First-principles data

With r2SCAN, we obtain for TiPtIn intermetallic (space group P6_3/mmc) a DOS within ~0.2 eV of E_F of 0.629 states/eV per atom, an isotropically averaged Drude plasma energy of 5.076 eV, a Drude plasma frequency for light polarized in the basal plane of 3.441 eV, an unscreened plasma frequency along c of 7.323 eV, a ⟨ρλ⟩ (orientational average) of 10.52 10⁻¹⁶ Ω m² and an ab-plane ρ × λ of 21.30 10⁻¹⁶ Ω m².
With HSE06, we obtain for Y2CuZnBi2O2 (space group P-4m2) a min. optical phonon freq. at Γ (imag. as negative) of 51.66 1/cm.
Calculations on Mg4PdGa intermetallic (space group I422) with rMS-RPBEl yield an atomic volume of 19.7 Å³ per atom.
Calculations on RbLi2O3 (space group Imm2) with r2SCAN yield a hole eff. mass (directional harmonic avg.) of 2.874 m0.
Calculations on AgNi2Co3 intermetallic (space group P4/mmm) with HSE06 yield an atomic volume of 12.6 Å³ per atom.
Calculations on MoAlB4 (molybdenum aluminum boride) (space group P6/mmm) with r2SCAN (remark: without LO-TO splitting) yield a highest optical phonon frequency at Γ of 909 1/cm.
With PET-MAD-S 1.6 (machine-learned potential), we obtain for Mg2AsCl (space group P4/mmm) a bulk modulus B_0 of 57 GPa.
With r2SCAN, we obtain for Ti3N (titanium nitride) (space group Cmmm) an electron-phonon resistivity at 300 K of 31.4 micro-ohm cm.
With vdW-DF, we obtain for MgSc2C (magnesium scandium carbide) (space group R-3m) a formation energy of -0.48 eV per atom.
Calculations on KAlTe2 (space group C2) with PBEsol yield a static dielectric constant of 8.2.
With PBEsol, we obtain for ThCdNAs (space group R-3m) (under uniaxial strain of +1.5% in the [11-20] direction) (remark: without LO-TO splitting) a highest optical phonon frequency at Γ of 529 1/cm.
Calculations on Fe2Pd3Ni intermetallic (space group C2/m) with PBEsol yield a bulk modulus B_0 of 198 GPa.
With HSE06, we obtain for Ta2PdSb3 (tantalum palladium antimonide) (space group P-4m2) a second-order elastic constant C33 of 248.0 GPa, a second-order elastic constant C44 of 58.59 GPa, a Poisson's ratio (Hill) of 0.319, a polycrystalline longitudinal sound velocity of 4.455 km/s, an aggregate shear-wave velocity V_S of 2.299 km/s and a Debye temperature Θ_D from the average sound velocity of 281.9 K.
Calculations on stannite Cu2HgSnSe4 (space group I-42m) (+1% uniaxial strain along [110]) with SevenNet-l3i5+D3(BJ) (machine-learned potential) yield a min. optical phonon freq. at Γ (imag. as negative) of 28.77 1/cm.
Calculations on W2TiAl intermetallic (space group P4_2/mmc) with HISS yield a theoretical bandgap energy of 0.00 eV.
With PET-MAD-S 1.6+D3(BJ) (machine-learned potential), we obtain for TaNO (space group I4_1md) a min. optical phonon freq. at Γ (imag. as negative) of 88.72 1/cm.
Calculations on Ni2S (nickel sulfide) (space group Cmcm) (at the lattice parameters of Ni2Se) with rVV10 (remark: without LO-TO splitting) yield a highest optical phonon frequency at Γ of 334 1/cm.
Calculations on RbAuC2 (rubidium gold carbide) (space group P4_2/mmc) with LDA (remark: doubtful: it relaxed to a cell whose proportions differ from the given one's by over 8%) yield an atomic volume of 23.9 Å³ per atom.
Calculations on Ag3Y6Al2In (space group Immm) (on the lattice of Mg3Y6Al2In) with r2SCAN yield a min. optical phonon freq. at Γ (imag. as negative) of 29.74 1/cm.
Calculations on GeTe2 (space group Fdd2) (-3% biaxial strain in the (001) plane) with r2SCAN yield a min. optical phonon freq. at Γ (imag. as negative) of 12.43 1/cm.
With HSE06, we obtain for Ag2FeSiS4 (space group Fmm2) an electron band mass of 0.32 m0.
With PBEsol, we obtain for AlInSSe2 (space group Cc) a mean high-frequency relative permittivity of 6.514 and a directionally averaged long-wavelength refractive index of 2.552.
Calculations on Ta3Nb2W (space group Cmmm) with HSE06 yield a DOS within ~0.4 eV of E_F of 0.970 states/eV per atom, a highest phonon frequency at q = 0 for the cell used in the calculation of 204.4 1/cm and a ΔE_mix vs. Cmmm Nb5W and Cmmm Ta5W of -1.571 meV per atom.
Calculations on Cr3WSb8 (chromium tungsten antimonide) (space group P422) (-1.2% isotropic strain within the (110) plane) with LDA yield a net magnetic moment μ of 0.60 μB/atom.
Calculations on hexagonal delafossite ScCuO2 (under uniaxial strain of -1% in the [0001] direction) with PET-OMat-S+D3(BJ) (machine-learned potential) yield a strain energy per atom of 1.241 meV per atom and a uniaxial stress (tension positive) of -3.142 GPa.
With PBEsol, we obtain for NbRh (space group P2/m) (at 9 GPa) a theoretical bandgap energy of 0.00 eV. In experiments on NbRh (phase not stated) at ambient pressure, the band gap is 0 eV (a metal, no gap).
With QSGW, we obtain for rock salt ZnO (+1.5% strain along the [001] axis, no transverse cell relaxation) (remark: doubtful: the differences between the cells may be largely numerical noise or rounding) a theoretical bandgap energy of 3.65 eV. In experiments on unstrained ZnO (phase not stated), the band gap is 3.37 eV (direct, bulk, approximate).
With PET-OMat-S (machine-learned potential), we obtain for ordered PbSnS0.5Se1.5 (space group Pmm2) (remark: without LO-TO splitting) a highest optical phonon frequency at Γ of 182 1/cm.
With PBEsol+DMFT, we obtain for MnPbAl2 (space group I4/mmm) a highest long-lived on-site d-electron moment in the paramagnetic (PM) phase of 3.342 μ_B and a largest unscreened (instantaneous) d-shell local moment of 3.514 μ_B.
With PBEsol, we obtain for zinc blende BeS (space group F-43m) (+2% isotropic strain within the (110) plane) a strain energy per atom of 7.126 meV per atom and an average in-plane stress (tensile positive) of 4.194 GPa.
With HSE06, we obtain for SrCaBr2 (space group R-3m) a theoretical bandgap energy of 0.00 eV.
With PBEsol, we obtain for Cs2ZnF4 (space group I4/mmm) an arithmetic mean of the Voigt and Reuss shear moduli of 15.03 GPa, an E_Hill of 39.55 GPa, a second-order elastic constant C11 of 62.92 GPa, a second-order elastic constant C12 of 27.37 GPa and a second-order elastic constant C13 of 22.39 GPa.